When n-type conduction in BaGaTaO5 [C2/c] is calculated with HSE06 with spin–orbit coupling, the maximum S²σ/τ at room temperature is 6.4 ×10¹⁰ W/(m K² s), the maximum S²σ/τ at 600 K is 17 ×10¹⁰ W/(m K² s) and the maximum S²σ/τ at 900 K is 29 ×10¹⁰ W/(m K² s). We ran r2SCAN with spin–orbit coupling on p-type transport in SrTeO3·H2O [P2_1/c] (remark: The holes are so heavy that they may hop rather than move in bands, which the calculation assumes) and found that its maximum S²σ/τ at room temperature is 6.7 ×10¹⁰ W/(m K² s), its maximum S²σ/τ at 600 K is 7.9 ×10¹⁰ W/(m K² s) and its maximum S²σ/τ at 900 K is 8.0 ×10¹⁰ W/(m K² s). We ran r2SCAN with spin–orbit coupling on p-type transport in anti-CdCl2-type Cs2O and found that its maximum S²σ/τ at room temperature is 18 ×10¹⁰ W/(m K² s), its maximum S²σ/τ at 600 K is 29 ×10¹⁰ W/(m K² s) and its maximum S²σ/τ at 900 K is 33 ×10¹⁰ W/(m K² s). When p-type transport in AlGeP [P3m1] is calculated with HSE06 with spin–orbit coupling, the peak thermoelectric power factor per relaxation time at room temperature for a thermopower magnitude of 100 μV/K or more is 4.1 ×10¹⁰ W/(m K² s) and the peak thermoelectric power factor per relaxation time at 600 K for a thermopower magnitude of 100 μV/K or more is 14 ×10¹⁰ W/(m K² s). When holes in CaAl2Se4 [Cccm] is calculated with HSE06 with spin–orbit coupling, the maximum S²σ/τ at room temperature is 15 ×10¹⁰ W/(m K² s), the maximum S²σ/τ at 600 K is 33 ×10¹⁰ W/(m K² s) and the maximum S²σ/τ at 900 K is 47 ×10¹⁰ W/(m K² s). When n-type conduction in Ca2LaSbO6 [P2_1/c] is calculated with HSE06 with spin–orbit coupling, the peak thermoelectric power factor per relaxation time at room temperature for a thermopower magnitude of 100 μV/K or more is 4.6 ×10¹⁰ W/(m K² s). When n-type conduction in BiInS3 [P2_1/m] is calculated with HSE06 with spin–orbit coupling, the maximum S²σ/τ at room temperature is 3.2 ×10¹⁰ W/(m K² s), the maximum S²σ/τ at 600 K is 9.1 ×10¹⁰ W/(m K² s) and the maximum S²σ/τ at 900 K is 14 ×10¹⁰ W/(m K² s). We ran HSE06 with spin–orbit coupling on holes in Cu2CdGeTe3S [Cm] and found that its peak thermoelectric power factor per relaxation time at room temperature for a thermopower magnitude of 100 μV/K or more is 3.4 ×10¹⁰ W/(m K² s) and its peak thermoelectric power factor per relaxation time at 600 K for a thermopower magnitude of 100 μV/K or more is 21 ×10¹⁰ W/(m K² s).